{"compound": "Cu6SnWSe8", "space_group": "I-4m2", "system": "Zn substituting for Cu, 1 in 12", "method": "DFT-r2SCAN", "remark": "doubtful: the moment doesn't fit the electron count, so bands are partly filled on this k-mesh", "cell spin magnetic moment [Bohr magnetons]": 0.889, "largest on-site spin moment [Bohr magnetons]": 0.495}
{"compound": "Mg2ZrO4", "space_group": "I41/amd", "system": "Na substituting for Mg, 1 in 8", "method": "DFT-PBEsol", "cell spin magnetic moment [Bohr magnetons]": 0.998, "largest on-site spin moment [Bohr magnetons]": 0.121}
{"compound": "Li2TiN2", "space_group": "P-3m1", "system": "neutral Ti vacancy, 45-atom cell", "method": "optB88-vdW", "remark": "doubtful: the moment doesn't fit the electron count, so bands are partly filled on this k-mesh", "cell spin magnetic moment [Bohr magnetons]": 1.738, "largest on-site spin moment [Bohr magnetons]": 0.179}
{"compound": "CaLaAuSn", "space_group": "F-43m", "system": "antimony on the tin site, substituted fraction x = 1/8", "method": "DFT (LDA)", "remark": "doubtful", "cell spin magnetic moment [Bohr magnetons]": 0.004, "largest on-site spin moment [Bohr magnetons]": 0.000}
{"compound": "magnesia", "space_group": "Fm-3m", "system": "niobium on the magnesium site, with 3.7% niobium", "method": "DFT-PBEsol", "cell spin magnetic moment [Bohr magnetons]": 3, "largest on-site spin moment [Bohr magnetons]": 1.586}
{"compound": "Co25Pb2", "space_group": "I4/mmm", "system": "middle pair", "method": "DFT-PBEsol", "remark": "doubtful", "cell spin magnetic moment [Bohr magnetons]": 37.51, "pair interaction energy E_int (negative values indicate attraction) [eV]": -0.401}
{"compound": "Sc2InN3", "space_group": "P2/m", "system": "mercury on the indium site, substituted fraction x = 1/4", "method": "DFT-PBEsol", "cell spin magnetic moment [Bohr magnetons]": 0.968, "largest on-site spin moment [Bohr magnetons]": 0.161}
{"compound": "matlockite-type europium(III) oxychloride", "system": "neutral europium self-interstitial, cell size N_atoms = 24", "method": "DFT-HSE06", "cell spin magnetic moment [Bohr magnetons]": 57, "largest on-site spin moment [Bohr magnetons]": 6.706}
{"compound": "LaO2", "space_group": "Immm", "system": "Zr substituting for La, 1 in 10", "method": "r²SCAN+D3(BJ)-ATM", "cell spin magnetic moment [Bohr magnetons]": 1, "largest on-site spin moment [Bohr magnetons]": 0.336}
{"compound": "Fe9PtNi2", "space_group": "P4/mmm", "system": "aluminum on the iron site (next to 8 Fe), substituted fraction x = 1/18", "method": "SOGGA", "remark": "doubtful: the cells may differ in a second way, such as a distortion that only some of them made, so their differences needn't come from the stated change", "cell spin magnetic moment [Bohr magnetons]": 40.16}
{"compound": "LaMnO3", "space_group": "Pnma", "system": "neutral La vacancy, 40-atom cell", "method": "r²SCAN+rVV10", "cell spin magnetic moment [Bohr magnetons]": 29, "largest on-site spin moment [Bohr magnetons]": 3.273}
{"compound": "In3GaAl3N7", "space_group": "Cm", "system": "cadmium on the indium site (site 1 of 3), substituted fraction x = 1/6", "method": "DFT-HSE06", "remark": "doubtful", "cell spin magnetic moment [Bohr magnetons]": 0.000, "largest on-site spin moment [Bohr magnetons]": 0.211}